Computed values

When the Si_2O≡Si• dangling bond with added CH3, near the HfO2/Si(001) interface (0.5 Å inside the Si from interface 1, where its top (001) surface meets HfO2) is calculated with DFT (r2SCAN) (remark: one site in one model; the site was built around H, so may be tight; a lower structure may be missing; not checked against measurements), the binding energy (positive if bound) relative to a free CH3 radical, charge 0 before and after is 2.82 eV, the binding energy (positive if bound) relative to a free CH3 radical, Fermi level at the VBM of Si is 2.82 eV, the CH3-radical binding energy, positive if bound, Fermi level at the gap center of Si is 2.82 eV and the CH3 binding energy vs. the free radical, positive when bound, EF at the Si CBM is 2.82 eV.